{"compound": "amorphous TiSi with one Ti atom replaced by Mo", "system": "mean over sites", "method": "PBEsol on r2SCAN geometries", "remark": "not checked against measurements; a learned potential made the glass; sites were chosen for an easy hop of the host's atom", "binding energy to a neighboring Ti vacancy (positive = attractive) [eV]": -0.05, "migration barrier into a neighboring Ti vacancy [eV]": 1.13, "vacancy-hop activation energy relative to Ti self-diffusion (migration barrier difference minus binding energy) [eV]": 0.35}
{"compound": "the aqueous equilibrium [Ga(OH)3(H2O)2] ⇌ [Ga(OH)4]⁻ + H2O + H⁺", "method": "DLPNO-CCSD(T)/CBS//B3LYP-D4 plus ωB97M-V/SMD solvation with no outer waters and a literature proton hydration energy", "remark": "the same calculation in ωB97M-V/SMD missed its lab check; the method's mean absolute error on like measurements is 4.4 log units", "acid ionization constant (pK_a) at 25 °C": 2.4}
{"compound": "bare, unpassivated (-111) surface of the monoclinic polymorph of HfO2", "system": "O atom (bonded to C; 5.3 Å above the adsorbate-free surface's top heavy atom) of intact adsorbed Mo(CO)6, coverage 0.76 per nm²", "method": "PBEsol ΔSCF on r2SCAN+rVV10 geometries", "remark": "not checked against measurements", "core-level O 1s binding-energy shift (relative to O bonded to C in gaseous hexacarbonylmolybdenum) [eV]": -1.92}
{"compound": "reaction Cu(iPr-amd)* + H* → Cu* + HiPr-amd* on Cu(111)", "system": "HiPr-amd: N,N'-diisopropylacetamidine, iPr-amd: N,N'-diisopropylacetamidinate", "method": "harmonic transition-state theory on rev-vdW-DF2", "remark": "this method missed its lab check on barriers; the saddle is only one stage's, and another may be higher; DFT didn't follow the whole path", "log10 of the forward rate constant in s⁻¹ at 200 °C, per site at unit coverages": 5.3, "log10 of the forward rate constant in s⁻¹ at 300 °C, per site at unit coverages": 6.7, "log10 of the forward rate constant in s⁻¹ at 400 °C, per site at unit coverages": 7.6, "log10 of the reverse rate coefficient in s⁻¹ per surface site at 300 °C, for unit coverages of the reacting species": 7.1}
{"compound": "amorphous InGaZnO4 of low density (4.75 g/cm³)", "system": "Ga atom (bonded to 4 O; 3.27 Å from the defect) at interstitial H (charge -1; as H on metal; nearest metals Zn at 1.7 Å, In at 1.8 Å, Zn at 2.9 Å, In at 3.2 Å and Ga at 3.3 Å)", "method": "DFT (r2SCAN)", "remark": "such values missed their lab check; a learned potential made the glass; usually not the lowest form at this charge; the sign means little, as η is near 1", "gallium-71 quadrupolar coupling C_Q [MHz]": -16.3, "asymmetry parameter of the nuclear quadrupole interaction": 0.99}
{"compound": "Hf in place of Ti at the 180° domain wall on (100) in tetragonal PbTiO3", "system": "with a and b clamped to SrTiO3, charge 0, defect at (0.5, 0.5, 0.5) of the non-polar parent's cell, one defect per 65 Å² of wall", "method": "r2SCAN+rVV10", "minimum bond length at Hf in the minimum-energy configuration at the domain wall [Å]": 2.02, "net atomic charge of Hf from Bader analysis, most stable site at the DW [e]": 2.68, "d_min(Hf) in the preferred domain [Å]": 1.96, "net atomic charge of Hf from Bader analysis, preferred domain [e]": 2.66}
{"compound": "noncrystalline SiO2 with a surface Si-CH3 concentration of 4.1 per nm²", "system": "reaction MoOCl4 → MoOCl3* + Cl* (opening one of the surface's Si-O bonds), 1.45 nm² cell", "method": "r2SCAN+rVV10", "remark": "may include the release of crowding strain; one patch of a glass that a learned potential made; the slab may have a lower form", "newly formed Mo-O bond length in the product [Å]": 1.85, "newly formed Cl-Si bond length in the product [Å]": 2.05}
{"compound": "gas-phase reaction [InMe2(NH2)]2 → 2 InMe2(NH2)", "method": "ωB97M-V//PBE0-D3(BJ)", "remark": "not checked against measurements", "ΔH_298K of dissociation [kJ mol⁻¹]": 204.5, "ΔG (298 K, 1 bar) [kJ mol⁻¹]": 138, "ΔG (500 K, 1 bar) [kJ mol⁻¹]": 93, "ΔG (700 K, 1 bar) [kJ mol⁻¹]": 48}
{"compound": "hydrogen-passivated Si0.5Ge0.5(100)-2×1 surface with a single H bonded to every dimer atom", "system": "etch step (*Ge)(*GeH)(*Si)SiF + HF(g) + H2O(g) → (*GeH)(*Si)SiF2 + *GeH + H2O(g) (HF breaking the Si-Ge back bond, with H2O as the proton's relay), at the Si that starts bonded to F at 1.61, Si at 2.36, Ge at 2.39 and Ge at 2.46 Å, whose 2.39 Å bond breaks, 1.22 nm² cell", "method": "HSE06-D3(BJ)//r2SCAN+rVV10 with a ωB97M-V cluster correction", "remark": "not checked against measurements; one random arrangement of the alloy", "simultaneous adsorption energy of both reactant molecules (below zero when bound) [eV]": -0.80, "reaction energy from separated reactants to separated products [eV]": -0.67, "adsorbed product complex energy with respect to the isolated reactants [eV]": -1.01, "desorption energy of the gas-phase product [eV]": 0.34}
{"compound": "PtAl", "space_group": "P213", "system": "free-standing 2.19 nm thick (100) film, 18 atomic layers, both faces Al/Pt-terminated and cut 0.92 Å above the next Al/Pt layer", "method": "DFT (r2SCAN)", "optimized spacing between layers 1 and 2, counted from the top surface [Å]": 0.728, "optimized spacing between layers 2 and 3, counted from the top surface [Å]": 1.618, "optimized spacing between layers 3 and 4, counted from the top surface [Å]": 0.858}
{"compound": "gas-phase reaction Zr(NEt2)4 + H2O → Zr(NEt2)3(OH) + HNEt2", "method": "transition-state theory on ωB97M-V//PBE0-D3(BJ)", "remark": "not checked against measurements; the reactants first form a complex; the barrier from the reactants' complex may be much higher", "log10 of the reaction frequency per molecule (s⁻¹) in 100 Pa of co-reactant at 200 °C": 3.0, "log10 of the reaction frequency per molecule (s⁻¹) in 100 Pa of co-reactant at 300 °C": 2.7, "log10 of the reaction frequency per molecule (s⁻¹) in 100 Pa of co-reactant at 400 °C": 2.6}
{"compound": "tetragonal GeO2", "system": "hydrogen in an interstitial position, in the lowest form on its migration path", "method": "DFT-PBEsol", "remark": "not checked against measurements", "lowest principal value of the defect elastic dipole, q = +1, Fermi energy at the valence-band maximum (expansion positive) [eV]": -2.1, "P2 (principal elastic dipole components ordered P1 ≤ P2 ≤ P3, positive = expansive), q = +1, EF = E_VBM [eV]": 3.8, "P_max(q = +1, EF = E_VBM), largest eigenvalue of the elastic dipole tensor (positive = expansion) [eV]": 10.4}